WAgCu intermetallic, (100)-oriented film, thickness of about 11 Å, with substitution of the outermost Ag by Ru; DFT-r2SCAN; density of states within about 0.2 eV of the Fermi energy: 0.631 states/eV per atom
Y3Cu4Zn2 intermetallic in No. 12; HSEsol; density of states within about 0.2 eV of the Fermi energy: 0.608 states/eV per atom
CeNiZn in P-62m, (10-10) surface, 5.9 Å film; PBEsol+SOC; E_vac − E_F: 2.80 eV
CdSiSb2 in I-42d, V substituting for Si, 1 in 8; MACE-MPA-0 (machine-learned potential); substitutional energy: 1.00 eV
K4RuN6O12 in R-3; DFT-HSE06; calculated max. energy gap near E_F: 4.055 eV; calculated HOMO-LUMO gap: 4.055 eV
zirconium tungstate in No. 12; G0W0+BSE; E_B of the lowest-lying direct exciton: 0.784 eV; spectral position of the lowest-energy bright exciton: 4.305 eV; optical reflectance for 589 nm light: 11.78 %; refractive index at 589 nm: 2.045
CaPdAuAg intermetallic in No. 119, (100) facet, 4.2 Å slab; DFT-PBEsol; E_vac − E_F: 3.55 eV
gold antimonide Au3Sb2 in No. 164, (10-11) facet, 9.5 Å slab; PBEsol+D3(BJ); density of states within about 0.2 eV of the Fermi energy: 0.427 states/eV per atom
yttrium niobium nitride YNbN2 in No. 62; r2SCAN+SOC; density of states within about 0.4 eV of the Fermi energy: 0.259 states/eV per atom
Co2Pt2Ni3 in C2/m; DFT-HSE06; magnetic moment per atom: 1.07 Bohr magnetons per atom
HoNiBi intermetallic in No. 216, (110) facet, 4.5 Å slab; PBEsol+SOC; E_vac − E_F: 3.43 eV
Sc2PdAu intermetallic in No. 123, (110) facet, 4.7 Å slab; DFT-r2SCAN; surface energy per unit area: 1.22 J m⁻²
Ca2SnTe3 in P-3m1; DFT-PBEsol; single-crystal elastic constant C13: 31.73 GPa; single-crystal elastic constant C33: 66.19 GPa; single-crystal elastic constant C44: 36.43 GPa; Poisson's ratio from the Hill-averaged bulk and shear moduli: 0.254; longitudinal wave velocity of the polycrystalline aggregate: 3.832 km/s; polycrystalline transverse sound velocity: 2.202 km/s
MoCoNi intermetallic in No. 156, (11-20) facet, 5.2 Å slab; DFT-PBEsol; surface energy per unit area: 2.51 J m⁻²
MgIrAgIn intermetallic in No. 216, (110) facet, 9.1 Å slab; DFT-r2SCAN; mean nearest-neighbor separation: 2.736 Å; slab thickness d between the centres of the outermost atoms: 7.351 Å; shortest interatomic distance: 2.646 Å
FePt2Au intermetallic in No. 166; r2SCAN+rVV10; density of states within about 0.2 eV of the Fermi energy: 0.590 states/eV per atom; mean Fermi speed: 6.216 10⁵ m/s; spin polarization around the Fermi energy: -39.19 %; largest on-site spin moment: 3.297 μ_B